How well do first-principles methods describe 1T-VCl2 (P-3m1)?

Density. Calculations give 3.2 g/cm³ with r²SCAN+rVV10 and 3.27 g/cm³ with HSE06+D3. In the lab it is 3.09 g/cm³ (293 K).

Cohesive energy. Calculations give 4.29 eV/atom with r²SCAN+rVV10. Measurements give 3.98 eV per atom (heats of formation).

Formation energy. Calculations give -1.864 eV/atom with HSE06+D3 and -1.771 eV/atom with r²SCAN+rVV10. Experiment gives -108 kcal/mol, or -1.561 eV/atom (formation enthalpy, 298 K) and -452 kJ/mol, or -1.56 eV/atom (formation enthalpy, 298 K).

Bulk modulus. Calculations give 25 GPa with r²SCAN+rVV10. Measurements give 22.5 GPa.